| compound | symmetry | system | functional | result |
|---|---|---|---|---|
| Cd₃AlGaSnO₈ | No. 8 | under biaxial strain of +2% in the (010) plane | PET-OMAD-S+D3(BJ) (machine-learned potential) | E_strained − E_unstrained 7.256 meV per atom; average in-plane normal stress (+ tensile, − compressive) 4.771 GPa |
| Hg₂Zn₄Se₃Te₃ | No. 156 | +6.75% shear, axes [11-20] and [0001] | SevenNet-l3i5 (machine-learned potential) | E_strained − E_unstrained 5.494 meV per atom; σ_shear 0.885 GPa |